Formula  Case  Method  Remark  Isotropic ¹¹⁹Sn hyperfine coupling constant A_iso [MHz]  Axial component b of the tin-119 hyperfine tensor (A∥ = A_iso + 2b) [MHz]
cassiterite (SnO2)  complex formed by Ga incorporated on the Sn sublattice and Ga incorporated on the Sn sublattice (Ga_Sn–Ga_Sn), charge -1, spin 1/2, about Cs symmetry, nucleus: Sn with 6 O at 2.06 to 2.08 Å, 4.68 Å from the atom with the most spin  HSE06  the isotropic part lacks core polarization  18.4  0.51